Task: estimate the r2SCAN with HSE06 band edges result for the oxygen vacancy in zirconium dioxide (ZrO2) [Pca2_1] (site 4a: 0.13 0.43 0.36) (remark: further charges may be stable).
Answer: N_unpaired (q = +2) 0.00, N_unpaired (q = +1) 1, N_unpaired (q = 0) 0.00, N_unpaired (q = -1) 1 and N_unpaired (q = -2) 0.00

Task: estimate the r2SCAN+U result for O5VY2 [C2/c].
Answer: net spin moment 0.1 μB per atom

Task: estimate the r2SCAN+U result for a random mixed crystal of Ca(V0.25Sc0.75)2O4 [P2_1/c].
Answer: average sphere-integrated spin moment magnitude per V atom 1.51 Bohr magnetons

Task: estimate the r2SCAN with HSE06 band edges result for Si vacancy in Cu2ZnSiTe2S2 [C2].
Answer: N_unpaired (q = +2) 0.00, N_unpaired (q = +1) 1, N_unpaired (q = 0) 0.00, N_unpaired (q = -1) 3, N_unpaired (q = -2) 2 and N_unpaired (q = -3) 1